Crystal  Symmetry  System  Theory  Remark  Result
Cu  Fm-3m  (1 1 1)-oriented surface  RPBE  relaxed again to a volume 9% larger than its try's  RPBE-calculated hydrogen adsorption energy ΔE_H* -0.09 eV; RPBE adsorption energy of OOH 3.693 eV; E_ads(H) − E_ads(OOH) (RPBE) -3.79 eV
Mn3MoSe6  R-3  (0001)-oriented surface  RPBE  -  RPBE-calculated hydrogen adsorption energy ΔE_H* 0.48 eV